CoPtNi₅ (R3m, #160) by PBEsol (remark: without LO-TO splitting) → ω_max(Γ) 297 cm-1
SrPtAuAl5 (Imm2) by PET-OMAD-S (machine-learned potential) (remark: without LO-TO splitting) → ω_max(Γ) 429 cm-1
VPd₅ (Cmmm, #65) by PET-OMat-S (machine-learned potential) (remark: without LO-TO splitting) → ω_max(Γ) 214 cm-1
Ti2Mn3Si (P63/mmc) by PET-OMat-S (machine-learned potential) (remark: without LO-TO splitting) → ω_max(Γ) 457 cm-1
ScPdP (P-62m) by PET-OMAD-S (machine-learned potential) (remark: without LO-TO splitting) → ω_max(Γ) 337 cm-1
Zn₄SSe₂Te (R3m, #160) by PBEsol (remark: without LO-TO splitting) → ω_max(Γ) 307 cm-1
As₂SSe₂ (R3̄m, #166) by rev-vdW-DF2 (remark: without LO-TO splitting) → ω_max(Γ) 257 cm-1
Ba2SrAg (Pnma) by PBEsol (remark: without LO-TO splitting) → ω_max(Γ) 105 cm-1
TaW2Mo (F-43m) by PBEsol (remark: without LO-TO splitting) → ω_max(Γ) 231 cm-1
NbWMn₄ (P3̄m1, #164) by PET-OMat-S (machine-learned potential) (remark: without LO-TO splitting) → ω_max(Γ) 324 cm-1
Ag₅F₃Br₂ (C2/m, #12) by r2SCAN (remark: without LO-TO splitting) → ω_max(Γ) 243 cm-1
Sr₆MgAg (I4/mmm, #139) by PBEsol (remark: without LO-TO splitting) → ω_max(Γ) 176 cm-1
Mg4PtPdGe2 (P-6m2) by PBEsol (remark: without LO-TO splitting) → ω_max(Γ) 323 cm-1
SrPd₄In₆ (I4̄2m, #121) by PBEsol (remark: without LO-TO splitting) → ω_max(Γ) 211 cm-1
Cu5Si (P-62m) by PET-OMAD-S (machine-learned potential) (remark: without LO-TO splitting) → ω_max(Γ) 289 cm-1
MgCo2B2 (I4/mmm) by SevenNet-l3i5 (machine-learned potential) (remark: without LO-TO splitting) → ω_max(Γ) 491 cm-1
Au₂In (I4/mcm, #140) by PET-OMat-S (machine-learned potential) (remark: without LO-TO splitting) → ω_max(Γ) 153 cm-1
TaV5C4 (C2/m) by PBEsol (remark: without LO-TO splitting) → ω_max(Γ) 792 cm-1
CdHg4S2Se3 (Imm2) by PET-OMat-S+D3(BJ) (machine-learned potential) (remark: without LO-TO splitting) → ω_max(Γ) 247 cm-1
Ti₄AgAl₅ (P4/mmm, #123) by EAM (force field) (remark: without LO-TO splitting) → ω_max(Γ) 285 cm-1
Ru₅Ir₄ (I4/mmm, #139) by PET-MAD-S 1.6 (machine-learned potential) (remark: without LO-TO splitting) → ω_max(Γ) 216 cm-1
HfTa2Nb2 (R-3m) by PBEsol (remark: without LO-TO splitting) → ω_max(Γ) 173 cm-1
La₆IrSn₂ (P6̄2m, #189) by PET-OMat-S (machine-learned potential) (remark: without LO-TO splitting) → ω_max(Γ) 119 cm-1
MoCoSi (F4̄3m, #216) by PBEsol (remark: without LO-TO splitting) → ω_max(Γ) 332 cm-1
BaAu2GaAl (I-4m2) by PET-OMAD-S (machine-learned potential) (remark: without LO-TO splitting) → ω_max(Γ) 230 cm-1
B₅P₂AsSb₂ (Imm2, #44) by PBEsol (remark: without LO-TO splitting) → ω_max(Γ) 720 cm-1
Fe₅Pt₅Pd₂ (C2/m, #12) by SevenNet-0 (machine-learned potential) (remark: without LO-TO splitting) → ω_max(Γ) 216 cm-1
Pb3CdS4 (Imm2) by PET-MAD-S 1.6 (machine-learned potential) (remark: without LO-TO splitting) → ω_max(Γ) 259 cm-1
V₃Rh₂Pt (P4/mmm, #123) by PBEsol (remark: without LO-TO splitting) → ω_max(Γ) 290 cm-1
CdZn₃Se₂Te₂ (R3m, #160) by Stillinger-Weber (force field) (remark: without LO-TO splitting) → ω_max(Γ) 311 cm-1
Sn₂AsTe (R3m, #160) by PBEsol (remark: without LO-TO splitting) → ω_max(Γ) 151 cm-1
Ni₄AgAl₅ (P4/mmm, #123) by PBEsol (remark: without LO-TO splitting) → ω_max(Γ) 370 cm-1